clean monoclinic ZrO2(-111) slab, surface Zr atom (bonded to 6 O, and to I of the adsorbate; 1.3 Å below the adsorbate-free surface's top heavy atom) beside reacted HI (split into I (on Zr) and H (on O)), areal coverage of 0.75 per square nanometer; r2SCAN on r2SCAN+rVV10 geometries (remark: other products may be lower); Zr Bader charge (ground state): 2.59 e; QTAIM charge of Zr in the presence of the core hole, including the hole's charge: 2.57 e